Calculated properties

PBEsol predicts that SrCoNi3O8 (R-3m) has a theoretical density of 4.751 g/cc, an average nearest-neighbor distance of 1.923 Å, a unit-cell edge length a of 5.608 Å, a lattice constant c of 17.34 Å and an avg. NN distance at the Sr site (6 neighbors) of 2.519 Å.
MACE-MPA-0 (machine-learned potential) gives Ca2In (Cmcm, no. 63) (remark: doubtful: it relaxed to a cell whose proportions differ from the given one's by over 8%) an E − E(P-62m) of 50.75 meV atom⁻¹.